Computed values

| crystal | space group | system | functional | remark | result | experimental value |
|---|---|---|---|---|---|---|
| Ge1 O4 Zr1 | Cmmm, no. 65 | - | DFT (PBEsol) | - | density 5.663 g/cm³; mean distance to the nearest neighbour 1.942 Å; lattice constant a 6.537 Å; lattice constant b 6.679 Å; lattice constant c 3.060 Å; mean distance from the Ge site to its 6 nearest neighbours 1.937 Å | - |
| Na6PBi | P-6m2 | +1.5% biaxial strain in the (0001) plane | PET-OMAD-S (machine-learned potential) | - | lowest optical phonon at the zone centre (negative if imaginary) 53.50 cm⁻¹ | - |
| Hg1 Mn1 Se2 | Cm, no. 8 | +3% uniaxial strain along [001] | DFT (PBE) | - | volume 27.8 Å³ per atom | - |
| Al2 B4 N5 P1 | Cm, no. 8 | +0.8% biaxial strain in the (001) plane | rev-vdW-DF2 | - | computed smallest direct gap 1.603 eV | - |
| C2 Cr1 Ti1 | R-3m, no. 166 | +0.75% biaxial strain in the (11-20) plane | DFT (PBEsol) | - | volume 9.0 Å³ per atom | - |
| C4 Co2 Cr3 Mn1 | Cmcm, no. 63 | - | DFT (PBE) | - | largest spin moment on one atom 2.670 μB | - |
| Ba1 Hf1 O6 Pb1 Zr1 | Pmmm, no. 47 | -2% uniaxial strain along [010] | rSCAN | - | electron effective mass 0.61 electron masses | - |
| Ge4 S2 Se3 Sn1 | R3m, no. 160 | - | DFT (PBE) | - | shear modulus (Hill average) 22.24 GPa; Young's modulus (Hill average) 55.21 GPa; elastic constant C11 92.54 GPa; elastic constant C12 24.88 GPa; elastic constant C13 22.40 GPa | - |
| Mo1 N4 Ti2 Zr1 | R3m, no. 160 | +1.12% shear strain between [0001] and [1-100] | PW91 | - | computed band gap 0.00 eV | - |
| Ga2SeS | - | sheet, +0.5% biaxial strain in its plane | RPBE | - | electron effective mass 0.19 electron masses | - |
| rock-salt SiC | - | +1.2% uniaxial strain along [111] | GFN1-xTB (tight binding) | - | energy relative to the unstrained cell 2.217 meV/atom; uniaxial stress, positive in tension 6.367 GPa | - |
| BaTiO2S | Pm | -2.4% uniaxial strain along [010] | DFT (PBE) | - | hole mass (harmonic mean over directions) 0.707 m_e; energy relative to the unstrained cell 3.085 meV/atom; uniaxial stress, positive in tension -2.176 GPa | - |
| In1 S3 Zr2 | P-3m1, no. 164 | on the lattice of Zr2InSe3 | DFT-LDA | doubtful: it relaxed to a cell whose proportions differ from the given one's by over 8% | density of states within about 0.2 eV of the Fermi level 0.551 states/eV per atom | - |
| S1 Se1 Zn2 | P3m1, no. 156 | +1.5% uniaxial strain along [11-20] | PBE+D3(BJ) | - | computed smallest direct gap 1.334 eV | - |
| Ca2 Sb1 Sn1 | Amm2, no. 38 | +1.6% biaxial strain in the (010) plane | DFT (PBEsol) | - | volume 29.5 Å³ per atom | - |
| Ge1 O6 Si1 Ti1 | P2, no. 3 | -2% biaxial strain in the (001) plane | r2SCAN meta-GGA | doubtful | hole mass (harmonic mean over directions) 2.794 m_e | - |
| O6 Sn1 Sr2 Zr1 | Pmna, no. 53 | - | HSE06@PBE | - | computed smallest direct gap 4.129 eV | - |
| C3 Hf1 Zr2 | I4/mmm, no. 139 | - | MACE-MPA-0 (machine-learned potential) | - | formation energy -0.92 eV per atom | - |
| La3Ga2Al2Cl | Cm | -0.8% uniaxial strain along [010] | DFT (PBEsol) | - | volume 23.4 Å³ per atom | - |
| Cd1 O2 Sn1 | P4mm, no. 99 | - | r2SCAN+D3(BJ) | - | electron effective mass 0.34 electron masses | - |
| C1 Ge2 Si1 | P3m1, no. 156 | +3% biaxial strain in the (0001) plane | PET-MAD-S 1.6 (machine-learned potential) | - | energy relative to the unstrained cell 18.58 meV/atom; mean in-plane stress, positive in tension 5.734 GPa | - |
| CuPt-ordered In2PAs | - | - | MS2 | doubtful: it includes the strain energy of another functional's geometry | formation energy -0.24 eV per atom | - |
| Nb1 O4 Y1 | Pmc2_1, no. 26 | - | DFT (PBE) | - | lattice constant a 3.441 Å; lattice constant b 5.654 Å; lattice constant c 7.698 Å; density 5.451 g/cm³; mean distance to the nearest neighbour 2.043 Å | Nb1 O4 Y1 (β-fergusonite, C2/c): density = 5.57 g/cm³ (calculated from cell) |
| Co1 La3 O9 Ti2 | P4/mmm, no. 123 | at 16 GPa | DFT-LDA | - | density of states within about 0.4 eV of the Fermi level 0.288 states/eV per atom; spin polarisation near the Fermi level -3.40 %; largest spin moment on one atom 0.312 μB | - |